{"compound": "(11-20) MnFe2Ni surface", "space_group": "P3m1, #156", "system": "4.9 Å thick film", "method": "PBEsol", "remark": "doubtful", "total magnetic moment per atom [μ_B/atom]": 1.61}